Simulation summary

Crystal	Symmetry	experiment	Functional	Remark	Formation energy [eV per atom]
Zr3VC4	Pm-3m	-	rev-vdW-DF2	-	-0.7
Ga4AlAs2Sb3	R3m	-	r²SCAN	doubtful: it includes the strain energy of another functional's geometry	-0.3
ScYN2	I41/amd	-	PBEsol	-	-1.9
CaMoTe2Cl	I-4m2	-	LDA	-	-0.6
WN	P63/mmc	WN (δ, WC-type, P-6m2): formation enthalpy = -24.5 kJ/mol (298 K)	LDA	-	-0.6
CaFe2Ga6Al3	P6/mmm	-	PBE	-	-0.3
CdHgAsBr	P3m1	-	PBE+D3(BJ)	-	-0.2
MnFePt6	I4/mmm	-	PBEsol	-	-0.3